## GaB2P3 in I-4m2, No. 119
PBE0@PBE results
calculated band gap: 1.87 eV